First-principles data

Compound & System & Functional & Remark & Initial-state Zn 1s binding-energy shift (relative to its element's mean in the defect-free film) [eV] & Initial-state Zn 1s binding-energy shift (relative to the same atom without the defect) [eV] \\
\hline
amorphous In-Zn-O with In:Zn = 1:2 & Zn atom (bonded to 4 O; 3.81 Å from the defect) at interstitial H (charge -1; as a hydroxyl; nearest metals In at 2.5 Å, In at 2.6 Å, In at 2.8 Å, In at 2.9 Å and In at 3.3 Å) & r2SCAN & not checked against measurements; a learned potential made the glass; metals trap two of the electrons, and in HSE06 such forms are almost never as stable as charge +1; includes a lasting rearrangement of the glass; without the cell's charged background, about 0.2 eV higher per unit of positive charge; with the core hole its sign may differ & 0.16 & 0.17 \\